Computed values

| crystal | symmetry | case | theory | net spin moment [μB/atom] |
|---|---|---|---|---|
| tetragonal NbCo4Ti5 | P4/mmm | at the lattice parameters of NbCo4Al5 | DFT (PBEsol) | 0.1 |
| Gd4PtHg2Ga | Pmmm | - | r2SCAN meta-GGA | 3.7 |
| monoclinic Co2CuAl4 | C2/m | - | rev-vdW-DF2 | 0.2 |
| monoclinic CrPd2Cu6 | C2/m | - | MS-PBEl | 0.4 |